Computed values

At the HSE06-D3(BJ)//r2SCAN+rVV10 level, the etch step (*Ge)2(*GeF)SiF + HF(g) → (*Ge)(*GeF)SiF2 + *GeH (HF breaking the Si-Ge back bond; Ge in place of three of the site's Si neighbours) on dimerized Si(100)-(2×1) with one terminal Si-F bond per dimer atom (periodic slab with a lateral area of 1.18 nm²) (remark: not checked against measurements) shows an energy change on adsorption of the intact reactant (negative if bound) of -0.31 eV and an E(product) − E(separated reactants) of -0.47 eV.
At the r2SCAN+rVV10 level, the reaction O-Hf(NMe2)3* + H2O → O-Hf(NMe2)2(OH)* + HNMe2 (co-reactant's ligand exchange; following O-H* + Hf(NMe2)4 → O-Hf(NMe2)3* + HNMe2; the grafted Hf is bonded to one O and one OH of the surface) on amorphous HfO<sub>2</sub> surface with an OH density of 6.7 nm⁻² (1.19 nm² slab cell) (remark: not checked against measurements; one patch of a glass that a learned potential made) shows an energy of adsorption before reaction, with negative values for bound states of -0.87 eV, a reaction energy ΔE, separated reactants → separated products of -0.87 eV, an E(adsorbed products) − E(separated reactants), before desorption of -1.44 eV and an energy required to desorb the gaseous product of 0.57 eV.
At the rev-vdW-DF2//r2SCAN+rVV10 level, the reaction O-SiMe2(NMe2)* + iPrOH → O-SiMe2(OiPr)* + HNMe2 (co-reactant's ligand exchange; following O-H* + SiMe2(NMe2)2 → O-SiMe2(NMe2)* + HNMe2; the grafted Si is bonded to one O of the surface) on hydroxylated (101) surface of α-cristobalite SiO<sub>2</sub>, 4.9 OH nm⁻², all single silanols (1.63 nm² slab cell) (remark: not checked against measurements) shows an energy of adsorption before reaction, with negative values for bound states of -0.87 eV, a reaction energy ΔE, separated reactants → separated products of -0.36 eV, an energy change from the separated reactants to the separated products, at the energetically preferred site found of -0.39 eV, an E(adsorbed products) − E(separated reactants), before desorption of -0.71 eV and an energy required to desorb the gaseous product of 0.34 eV.
At the RPBE//r2SCAN+rVV10 level, the reaction SiCl2(g) + H* → SiHCl2* (insertion in a surface bond) at a surface Si atom on fully strained Si<sub>0.5</sub>Ge<sub>0.5</sub>(001)-(2×1) on the Si lattice, H-covered, in-plane strain −2.0% (2.36 nm² slab cell) (remark: not checked against measurements; one random arrangement of the alloy) shows an energy of adsorption before reaction, with negative values for bound states of 0.28 eV and an energy of the product relative to the separated reactants of -1.18 eV.
According to ωB97M-V//r2SCAN+rVV10, the reaction Ga(CH3)3(g) → Ga(CH3)2* + CH3* (dissociative adsorption; Ga(CH3)2 goes to the N rest atom and CH3 to the Ga adatom) at an adatom and the nearest rest atom (bare Ga and bare N) on clean GaN(000-1)-2×2 with Ga adatoms (1.05 nm² cell) (remark: not checked against measurements) has an energy of adsorption before reaction, with negative values for bound states of -2.47 eV and an energy of the product relative to the separated reactants of -3.85 eV.
According to HSE06-D3(BJ)//r2SCAN+rVV10, the reaction O-H* + AlMe3 → O-AlMe2* + CH4 (first ligand exchange) on hydroxylated α-Al2O3(0001), with 15.3 bridging OH per nm² (1.37 nm² cell) (remark: not checked against measurements) has an energy of adsorption before reaction, with negative values for bound states of -1.78 eV, a reaction energy ΔE, separated reactants → separated products of -2.60 eV, an E(adsorbed products) − E(separated reactants), before desorption of -2.84 eV and an energy required to desorb the gaseous product of 0.24 eV.
According to RPBE//r2SCAN+rVV10, the reaction PH3(g) → PH2* + H* (dissociative adsorption; PH2 goes to the Ge atom and H to the Sn atom) at the two atoms of one dimer (bare Ge and bare Sn) on otherwise H-covered Ge(001)-2×1 (2.56 nm² cell) (remark: not checked against measurements) has an energy of adsorption before reaction, with negative values for bound states of -0.42 eV and an energy of the product relative to the separated reactants of -0.62 eV.
According to HSE06-D3(BJ)//r2SCAN+rVV10, the etch step HF(g) → F (on 1 Ti) + H (on 1 O) (HF splitting its H-F bond, starting over Ti and O) on fluorinated anatase TiO2(001), with 4.7 terminal F per nm² (lateral cell area of 1.28 nm²) (remark: not checked against measurements) has an energy of adsorption before the reaction step (negative if bound) of -0.27 eV and an E(product) − E(separated reactants) of -0.70 eV.